{"compound": "CaPdAl6", "space_group": "P4/mmm", "system": "-2.4% biaxial strain in the (001) plane, other dimensions held", "method": "MACE-MPA-0 (machine-learned potential)", "E(ε) − E(0) [meV per atom]": 11.93, "mean in-plane stress (negative in compression) [GPa]": -4.386}
{"compound": "HP-Bi2O3", "space_group": "P31c", "system": "+0.8% biaxial strain in the (10-10) plane", "method": "CHGNet 0.3.0 (machine-learned potential)", "E(ε) − E(0) [meV per atom]": 0.396, "mean in-plane stress (negative in compression) [GPa]": 0.471}
{"compound": "BaNiF6", "space_group": "R-3m, rhombohedral", "system": "uniaxial strain ε = +1% along [1-100]", "method": "WC", "E(ε) − E(0) [meV per atom]": 0.050, "axial stress under uniaxial loading (tensile positive) [GPa]": 0.551}
{"compound": "Rh2ZnAl", "space_group": "Fm-3m, cubic", "system": "uniaxial strain ε = +2% along [001]", "method": "MACE-MPA-0 (machine-learned potential)", "E(ε) − E(0) [meV per atom]": 3.276, "axial stress under uniaxial loading (tensile positive) [GPa]": 3.703}
{"compound": "PtS", "space_group": "P42/mmc", "system": "-0.8% biaxial strain in the (110) plane", "method": "PET-OMat-S (machine-learned potential)", "E(ε) − E(0) [meV per atom]": 0.881, "mean in-plane stress (negative in compression) [GPa]": -0.998}
{"compound": "cristobalite-type BAsO4", "system": "ε_biax = +2.4% in the (110) plane, all other strains zero", "method": "LDA", "E(ε) − E(0) [meV per atom]": 5.968, "mean in-plane stress (negative in compression) [GPa]": 3.545}
{"compound": "Al3NPAs", "space_group": "Imm2", "system": "+1% uniaxial strain along [010]", "method": "r²SCAN", "E(ε) − E(0) [meV per atom]": 0.808, "axial stress under uniaxial loading (tensile positive) [GPa]": 1.528}
{"compound": "FrTl2NbS4", "space_group": "I-42m", "system": "-0.8% uniaxial strain along [110]", "method": "r²SCAN", "E(ε) − E(0) [meV per atom]": 0.024, "axial stress under uniaxial loading (tensile positive) [GPa]": -0.030}
{"compound": "BaZnO2", "space_group": "Cmcm, orthorhombic", "system": "+1% equibiaxial strain in (010)", "method": "PBEsol+D3(BJ)", "E(ε) − E(0) [meV per atom]": 1.701, "mean in-plane stress (negative in compression) [GPa]": 1.753}
{"compound": "CsNaSeF6", "space_group": "P312, trigonal", "system": "+1% equibiaxial strain in (0001)", "method": "GGA-PBEsol", "E(ε) − E(0) [meV per atom]": 0.465, "mean in-plane stress (negative in compression) [GPa]": 0.365}
{"compound": "K2Li2TiSe4", "space_group": "C222, orthorhombic", "system": "[100]–[001] shear strain: +2.25%", "method": "AM05", "E(ε) − E(0) [meV per atom]": 0.497, "tangential stress [GPa]": 0.257}
{"compound": "kesterite Cu2ZnSnS4", "system": "-4.5% [001] uniaxial strain, lateral dimensions fixed", "method": "PBEsol+D3(BJ)", "E(ε) − E(0) [meV per atom]": 14.54, "axial stress under uniaxial loading (tensile positive) [GPa]": -5.353}
{"compound": "Cd2Zn3S2Se3", "space_group": "R3m, rhombohedral", "system": "+1% equibiaxial strain in (11-20)", "method": "Stillinger-Weber (force field)", "E(ε) − E(0) [meV per atom]": 1.830, "mean in-plane stress (negative in compression) [GPa]": 1.250}
{"compound": "full-Heusler Ba2AuSb", "system": "ε_biax = +4.5% in the (001) plane, all other strains zero", "method": "r²SCAN", "E(ε) − E(0) [meV per atom]": 34.23, "mean in-plane stress (negative in compression) [GPa]": 3.285}
{"compound": "LiAuH2", "space_group": "R-3m, rhombohedral", "system": "uniaxial strain ε = -1% along [11-20]", "method": "PBEsol0", "E(ε) − E(0) [meV per atom]": 0.168, "axial stress under uniaxial loading (tensile positive) [GPa]": -0.534}
{"compound": "NiCu4", "space_group": "I4/m, tetragonal", "system": "+2.4% equibiaxial strain in (001)", "method": "PET-OMAD-S (machine-learned potential)", "E(ε) − E(0) [meV per atom]": 4.561, "mean in-plane stress (negative in compression) [GPa]": 2.447}
{"compound": "CaBi2SnO6", "space_group": "R3, rhombohedral", "system": "uniaxial strain ε = -0.5% along [11-20]", "method": "r²SCAN", "E(ε) − E(0) [meV per atom]": 0.041, "axial stress under uniaxial loading (tensile positive) [GPa]": -0.176}
{"compound": "AuCu I", "system": "uniaxial strain ε = -1.6% along [001]", "method": "GGA-PBEsol", "remark": "doubtful: the k-mesh, or the interpolation on it, may be too coarse", "E(ε) − E(0) [meV per atom]": 1.385, "axial stress under uniaxial loading (tensile positive) [GPa]": -1.160}
{"compound": "Zr2InN", "space_group": "P63/mmc, hexagonal", "system": "+0.75% equibiaxial strain in (0001)", "method": "PET-OMat-S (machine-learned potential)", "E(ε) − E(0) [meV per atom]": 1.493, "mean in-plane stress (negative in compression) [GPa]": 1.769}
{"compound": "MgHfN2", "space_group": "R-3m, rhombohedral", "system": "uniaxial strain ε = -0.5% along [0001]", "method": "rVV10", "E(ε) − E(0) [meV per atom]": 0.386, "axial stress under uniaxial loading (tensile positive) [GPa]": -1.700}
{"compound": "Mg3BN3", "space_group": "P4/mmm, tetragonal", "system": "-2% equibiaxial strain in (001)", "method": "LDA", "E(ε) − E(0) [meV per atom]": 8.430, "mean in-plane stress (negative in compression) [GPa]": -6.735}
{"compound": "Sb4Se4TeS", "space_group": "P2/m, monoclinic", "system": "-1.5% equibiaxial strain in (001)", "method": "LDA", "E(ε) − E(0) [meV per atom]": 3.362, "mean in-plane stress (negative in compression) [GPa]": -1.371}
{"compound": "CoNi2Ga", "space_group": "P4/mmm, tetragonal", "system": "uniaxial strain ε = -1% along [001]", "method": "MACE-MPA-0 (machine-learned potential)", "E(ε) − E(0) [meV per atom]": 0.525, "axial stress under uniaxial loading (tensile positive) [GPa]": -1.409}
{"compound": "RbTaF6", "space_group": "Fm-3m, cubic", "system": "+2% [001] uniaxial strain, lateral dimensions fixed", "method": "WC", "E(ε) − E(0) [meV per atom]": 1.199, "axial stress under uniaxial loading (tensile positive) [GPa]": 0.634}
{"compound": "HfPtS4", "space_group": "P-3m1, trigonal", "system": "+2% equibiaxial strain in (0001)", "method": "r²SCAN+D3(BJ)", "E(ε) − E(0) [meV per atom]": 10.17, "mean in-plane stress (negative in compression) [GPa]": 3.873}
{"compound": "α-As2Te3", "system": "uniaxial strain ε = -1.5% along [001]", "method": "LDA", "E(ε) − E(0) [meV per atom]": 0.912, "axial stress under uniaxial loading (tensile positive) [GPa]": -0.652}
{"compound": "ZnMoO4", "space_group": "P2/c", "system": "-1.5% uniaxial strain along [001]", "method": "MACE-MPA-0 (machine-learned potential)", "E(ε) − E(0) [meV per atom]": 1.176, "axial stress under uniaxial loading (tensile positive) [GPa]": -2.155}
{"compound": "MoPt2Au2", "space_group": "P-3m1", "system": "+2% uniaxial strain along [1-100]", "method": "MACE-MPA-0 (machine-learned potential)", "E(ε) − E(0) [meV per atom]": 2.956, "axial stress under uniaxial loading (tensile positive) [GPa]": 2.824}
{"compound": "beta-Si3N4", "space_group": "P63/m, hexagonal", "system": "uniaxial strain ε = -2.25% along [11-20]", "method": "MACE-MPA-0 (machine-learned potential)", "E(ε) − E(0) [meV per atom]": 5.532, "axial stress under uniaxial loading (tensile positive) [GPa]": -7.333}
{"compound": "cubic BAs", "space_group": "F-43m, cubic", "system": "uniaxial strain ε = +1.5% along [001]", "method": "r²SCAN", "E(ε) − E(0) [meV per atom]": 2.536, "axial stress under uniaxial loading (tensile positive) [GPa]": 3.974}
{"compound": "Mg3Nb2O8", "space_group": "C2/m", "system": "-4.5% uniaxial strain along [001], other dimensions held", "method": "MACE-MPA-0 (machine-learned potential)", "E(ε) − E(0) [meV per atom]": 14.21, "axial stress under uniaxial loading (tensile positive) [GPa]": -8.377}
{"compound": "Ba2Ag5LaSe5S", "space_group": "Cm", "system": "+0.5% biaxial strain in the (010) plane", "method": "r²SCAN", "E(ε) − E(0) [meV per atom]": 0.342, "mean in-plane stress (negative in compression) [GPa]": 0.415}